ScPtCd [I4mm]
functional: AM05
mean density of states in a window of roughly ±0.2 eV centred on EF: 0.318 states/eV per atom
average Fermi velocity: 5.495 10⁵ m/s

KCuCdS2 [Cmme]
functional: LDA+U
atomic volume: 22.1 Å³/atom

ReAlSn [P4/nmm]
functional: PET-OMAD-S (machine-learned potential)
lowest optical-branch frequency at the BZ center (negative for an imaginary mode): 99.46 cm-1

NaZnP [P-6m2]
functional: TASK
calculated E_gap: 1.31 eV

TaWMoN3 [R3]
functional: r²SCAN+D3(BJ)-ATM
atomic volume: 10.3 Å³/atom

ZnCdGa4O8 [C2/m]
functional: DFT-HSE06
average distance between Zn and its 6 nearest neighbours: 2.106 Å
average distance between Cd and its 6 nearest neighbours: 2.203 Å

ordered Zn0.2Cd0.8S0.4Se0.6 [R3m], biaxially strained by +2% in the (0001) plane
functional: Stillinger-Weber (force field)
strain-induced change in total energy: 8.058 meV atom⁻¹
average of the two in-plane principal stresses (tension taken as positive): 2.487 GPa

CsAuTe2Se [C2/c]
functional: PET-OMat-S (machine-learned potential)
atomic volume: 40.2 Å³/atom

BaCu2GeS4 [P3_121], biaxially strained by +1.6% in the (0001) plane
functional: DFT-r2SCAN
remark: without LO-TO splitting
top zone-centre optical mode: 382 cm-1

CaZr2Pt3 [P4/mmm]
functional: AM05
formation energy from the elements: -0.90 eV/atom

TiTaCuC [R3m], fixed TiTaAuC cell
functional: TM
mean density of states in a window of roughly ±0.2 eV centred on EF: 0.529 states/eV per atom
average Fermi velocity: 2.421 10⁵ m/s

Ge2PtS2Te [P3m1]
functional: OFR2
atomic volume: 19.5 Å³/atom